crystal  method  density of states within about 0.2 eV of the Fermi level [states/eV per atom]
marcasite-type ruthenium dinitride  LDA  0.481